formula	theory	Al–H internuclear separation for the new bond in the first-listed product [Å]	MBO(Al–H) for the new bond in the first product	Hirshfeld stockholder charge on the first product's aluminum atom [e]	length of the newly formed Al–C bond in the second product [Å]	Mayer bond index for the Al-C bond formed in the second product	q(Al) (Hirshfeld, second product) [e]
gas-phase ligand exchange AlH(CH3CH(CH3)O)(CH3) + AlH3 → AlH2(CH3CH(CH3)O) + AlH2(CH3)	ωB97X-D3(BJ)	1.58	0.96	0.55	1.95	1.07	0.52